With r²SCAN molecular dynamics, we obtain for the recoil ejection of CH3 from the surface of α-cristobalite SiO2(101) with 4.9 OCH3 per nm² (recoil: 6.186 eV to whole CH$_{3}$, direction: outward normal, surface attachment: 1 C-O bond, depth of group's C below highest atom: 1.02 Å, cell: 1.63 nm², temperature: 0 K, one trajectory) a kinetic energy of the CH3 along the normal (at 6.09 fs) of 4.82 eV, a kinetic energy of the CH3 along the normal (at 13.88 fs) of 2.71 eV, a kinetic energy of the CH3 along the normal (at 23.36 fs) of 1.27 eV, a kinetic energy of the CH3 along the normal (at 38.75 fs) of 0.48 eV, a kinetic energy of the CH3 along the normal (at 65.75 fs) of 0.15 eV and a kinetic energy of the CH3 along the normal (at 109.25 fs) of 0.08 eV.